Computed values

- L12 Pt3Ag (Pm-3m): DFT (PBEsol) DOS near E_F (about ±0.4 eV) 0.883 states/eV per atom, ω_max(Γ) of the simulation cell 205.4 1/cm
- rhombohedral ZnMgO2 (R-3m): DFT (PBEsol) cell volume per atom 9.5 Å3/atom
- Be2TeS (P-4m2): DFT (PBE) cell volume per atom 18.4 Å3/atom
- cubic NbTa3C4 (Pm-3m): DFT (PBE) E_form -0.66 eV atom⁻¹